{"formula": "Ca4PCl5", "sg": "C2/m, monoclinic", "xc": "r²SCAN", "lowest optical phonon at the zone centre (negative if imaginary) [cm⁻¹]": 59.73, "mean electronic relative permittivity": 3.309, "long-wavelength refractive index (mean over directions)": 1.819}
{"formula": "TaRhP", "sg": "P-62m, hexagonal", "xc": "MACE-MPA-0 (machine-learned potential)", "remark": "without LO-TO splitting", "highest zone-center phonon frequency [cm-1]": 387}